Computed values

1. MgAgAs-type ErPdSb: DFT-PBE ρ_calc 9.29 g/cm³, energy relative to the most stable decomposition products -161 meV/atom
2. tetragonal Ce2InIr2 (space group P4/mbm, no. 127): DFT-r2SCAN formation enthalpy -0.81 eV/atom
3. monoclinic B2S2Se (space group P2_1/m, no. 11): r2SCAN+rVV10 calculated minimum vertical gap between the valence and conduction bands 1.84 eV
4. ZrICl2 (space group Amm2): r2SCAN+rVV10 formation enthalpy -1.76 eV/atom
5. Rb2PtTe (space group Cmcm): DFT-HSE06 calculated minimum vertical gap between the valence and conduction bands 1.41 eV
6. monoclinic H2O5V5 (space group Cm, no. 8): r2SCAN+U+rVV10 ρ_calc 4.74 g/cm³
7. monoclinic Ga2LiMnO5 (space group C2/m, no. 12): r2SCAN+U maximum on-site magnetic moment 3.32 Bohr magnetons, magnetization 0.00 T, energy change from FM to the most stable non-FM ordering -36 meV per magnetic atom
8. tetragonal FeLiP (space group P4/nmm, no. 129): isotropic Eliashberg theory in PBEsol superconducting transition temperature from isotropic Eliashberg theory 0.0 K [expt.: superconducting temperature = 6 K]